{"compound": "InGaZnO4 (amorphous)", "system": "O atom (bonded to 1 In and 2 Zn; 3.22 Å from the defect) at an O vacancy holding one H (charge +1; as H on metal; the missing O was bonded to 1 In and 3 Zn; nearest metals Zn at 1.8 Å, Zn at 2.0 Å, In at 2.2 Å, Zn at 2.6 Å and Ga at 3.3 Å)", "method": "LAK on r²SCAN geometries", "remark": "such values missed their lab check; a learned potential made the glass", "¹⁷O NMR quadrupolar coupling parameter C_Q [MHz]": 4.90}